Q: What does r2SCAN on PBEsol geometries give for carbon atoms randomly occupying silicon lattice sites in TiSi$_{2}$ (Fddd) (18% of Si sites, equivalent to 11.9 per 100 total lattice sites) (remark: the lattice partly rebuilt itself on relaxing)?
A: The rough proportion of the projected density of states (PDOS) at the Fermi energy due to titanium is 81 %, the rough proportion of the projected density of states (PDOS) at the Fermi energy due to silicon is 15 % and the rough proportion of the projected density of states (PDOS) at the Fermi energy due to carbon is 4 %.

Task: estimate the ωB97X-D3(BJ) result for gaseous PdO⁻ (doublet, anion of: palladium monoxide).
Answer: charge on the Pd atom from Hirshfeld population analysis (HPA) -0.32 e, charge on the O atom from Hirshfeld population analysis (HPA) -0.68 e, Hirshfeld atomic spin population of palladium 0.26 and Hirshfeld atomic spin population of oxygen 0.74

Q: What does transition-state theory on rev-vdW-DF2//r2SCAN+rVV10 give for the reaction O-[C6H11]* + MoCl5 → O-MoCl4* + [C6H11]Cl at a full inhibitor layer of 3-hexyne (bound by hexyne + H* → C6H11*; 2.5 per nm²), less one molecule per cell, on amorphous HfO2 with 6.7 OH per nm² (1.19 nm² cell, gas at 10 Pa) (remark: not checked against measurements; one patch of a glass that a learned potential made; with estimated vibrations)?
A: The log k (base 10, k in s⁻¹) for the surface reaction from the adsorbed state at 400 °C is 1.5.

Q: What does PBEsol on HSE06 geometries give for a Si dangling bond (backed by three O) (charge +1; 5.7 Å into the amorphous SiO2 from the interface; nearest its centre are Si at 0.0 Å, O at 1.5 Å and O at 1.5 Å) in a stack of (110) silicon with a nitrided SiO$_{2}$ dielectric (remark: atoms' shifts narrowly missed their lab check; one small model of the interface)?
A: The initial-state Si 2p binding energy shift due to the defect, for a single atom 0.0 Å from the defect centre is 2.99 eV, the defect-induced O 1s XPS binding energy shift in the initial-state approximation for the one atom of the lower-valued of 2 types located 1.5 Å from the center of the defect is 2.15 eV, the defect-induced O 1s core-level binding energy shift (initial-state approximation, single atom at 1.5 Å from the defect centre, higher-valued of 2 groups there) is 2.24 eV, the initial-state O 1s binding energy shift due to the defect, for a single atom 1.6 Å from the defect centre is 2.33 eV, the defect-induced Si 2p XPS binding energy shift in the initial-state approximation for the one atom of the lower-valued of 2 types located 3.1 Å from the center of the defect is 1.11 eV and the defect-induced Si 2p core-level binding energy shift (initial-state approximation, single atom at 3.1 Å from the defect centre, higher-valued of 2 groups there) is 1.17 eV.

Task: estimate the PBE0-D3(BJ)/SMD//B3LYP-D4 with no outer waters result for the aqueous conversion of [Al(C10H12N2O8)]⁻ (distorted octahedral, singlet, ligand bound by 2 amine N and 4 carboxyl O) to [Al(C10H12N2O8)(H2O)]⁻ (octahedral, singlet, ligand bound by 2 amine N and 3 carboxyl O) (balanced by liquid water; ligand, in any protonation state: ethylenediaminetetraacetate) (remark: not checked against measurements).
Answer: standard-state Gibbs free energy change (25 °C) 19.4 kJ mol⁻¹

Task: estimate the r2SCAN+rVV10 result for m-phase HfO$_{2}$ (P21/c) with a silicon content of 6.25% of all cations (epitaxially strained to the (111) plane of the polar phase at +1% biaxial strain, in its own lowest-energy orientation, single Hf$_{30}$Si$_{2}$O$_{64}$ SQS) (remark: not checked against measurements; the monoclinic phase is strongly distorted).
Answer: theoretical electronic band gap (counting any defect levels) 5.06 eV

Task: estimate the r²SCAN result for an H atom (of a hydroxyl; nearest O at 0.972 and 2.34 Å; its O has In at 2.20 Å (which has 4 O), In at 2.25 Å (5 O), In at 2.34 Å (6 O)) at interstitial H (charge +1; as a hydroxyl; nearest metals In at 2.5 Å, In at 2.6 Å, In at 2.7 Å, Zn at 2.9 Å and Ga at 3.2 Å) in low-density amorphous structure of InGaZnO$_{4}$ at 4.75 grams per cubic centimetre (remark: such values missed their lab check, which had only other elements; a learned potential made the glass).
Answer: ²H NMR quadrupolar coupling parameter C_Q 0.283 MHz and electric field gradient asymmetry parameter 0.02

Task: estimate the r2SCAN+rVV10//rev-vdW-DF2 result for an adlayer of dmbd on Ru(0001) (1.59 nm² cell, dmbd: 2,3-dimethylbutadiene) (remark: not checked against measurements; a forced packing, past saturation; lies above a mixture of thinner and denser layers in rev-vdW-DF2).
Answer: adsorption energy per adsorbate averaged over the adlayer, 3.1 per square nanometre, negative if bound -1.87 eV

Task: estimate the RPBE//r2SCAN+rVV10 result for the removal of one surface atom as CuBr2(g) on initially bare Cu(111), after adsorbing 6.1 Br per nm² (0.66 nm² cell) (remark: not checked against measurements; an upper bound).
Answer: E$_{rem}$, lowest value among the sites found, any ligands sourced from the surface 2.90 eV

Q: What does CCSD(T)//ωB97X-D3(BJ) give for the gas-phase dissociative ionization e⁻ + BH3(NMe3) → BH2(NMe3)⁺ + H + 2 e⁻ (remark: not checked against measurements)?
A: The thermodynamic threshold energy at 0 K is 9.47 eV.

Task: estimate the HSE06-D3(BJ)//r2SCAN+rVV10 result for the reaction O-InMe2* + O → O-InMe(CH2)* + OH (hydrogen abstraction by a radical; following O-H* + InMe3 → O-InMe2* + CH4; the grafted In is bonded to one O and one OH of the surface) on α-cristobalite SiO2(101) with 4.9 single silanols per nm² (1.63 nm² cell).
Answer: theoretical initial band gap E$_{g}$ of the thin slab with its surface states 5.89 eV, top of the slab's occupied states referenced to vacuum before the step -7.14 eV, energy of the slab's lowest unoccupied state relative to the vacuum level before reaction -1.25 eV, theoretical energy gap of the thin slab including surface states at the reaction's saddle point 2.79 eV, theoretical thin-slab E$_{g}$ including surface states after reaction and desorption of any gaseous byproduct 3.78 eV and E$_{HOMO}$ − E$_{vac}$ of the slab after the reaction step with any gaseous product removed -7.01 eV

Q: What does transition-state theory on optB88-vdW//r2SCAN+rVV10 give for (dimethylamino)trimethylsilane adsorbed on NH$_{2}$/NH$_{3}$-terminated AlN(0001), with NH$_{2}$ on 3/4 and NH$_{3}$ on 1/4 of the topmost Al atoms (1.00 nm² of surface per supercell) (remark: not checked against measurements; the polar slab has an unscreened field)?
A: The k$_{B}$ T² d ln k$_{des}$/dT for molecular desorption at 250 °C is 0.65 eV, the log10[k$_{des}$,mol (s⁻¹)] at 150 °C is 9.6, the log10[k$_{des}$,mol (s⁻¹)] at 250 °C is 11.1, the log10[k$_{des}$,mol (s⁻¹)] at 350 °C is 12.1 and the log10[k$_{des}$,mol (s⁻¹)] at 450 °C is 12.8.

Q: What does r2SCAN-D4/SMD//B3LYP-D4 give for the aqueous cleavage of the Si-C bond of Si(OH)3-CH=CH2 (a cluster model of a low-k film, as made or after a plasma) by water (3 further explicit waters, in pure water, an alternative to the lowest path found, direct path with no adduct) (remark: this method missed its lab check)?
A: The Gibbs energy of activation at 25 °C taken as the largest increase from the reactants or any preceding minimum is 139.8 kJ mol⁻¹.

Q: What does RPBE give for S solute at the Σ9(114)[1-10] STGB in fcc Ir (1.25 nm² per solute atom) (remark: only its sign in r2SCAN was checked against measurements; the parted cell's thin grains changed as it relaxed)?
A: The solute-induced change in the work of separation per solute atom in the Rice-Wang model, lowest-energy site on either fracture surface (negative = embrittling) is -3.36 eV.

Task: estimate the HSE result for Cl$_\text{i}$ in InAl$_{7}$N$_{8}$ (Cm) (alloy with an ordered atomic arrangement) (remark: a lower state may be missing; not converged with the cell's size; a charge may not be stable; this method missed its lab check on levels).
Answer: photoluminescence linewidth at 300 K for recombination of a valence-band hole with the defect in charge state -1 0.63 eV

Task: estimate the B3LYP-D4/C-PCM result for the aqueous cleavage of the In-O bond of [In(OH)3-OSi(OH)3]⁻ (a cluster model of a silicate of In) by acid hydrolysis with H3O⁺ (1 M etchant, +3 explicit H2O, hydrolytic cleavage) (remark: this method missed its lab check; the metal has fewer neighbors than in many solids, so may react far more easily than its film; the metal may hold too few waters; ωB97M-V's barriers on metals are below measured ones; forms with a further bridge, which can be much lower, were left out).
Answer: Gibbs free energy rise ΔG (25 °C, between the two barrier-defining points of ωB97M-V) 34.2 kJ mol⁻¹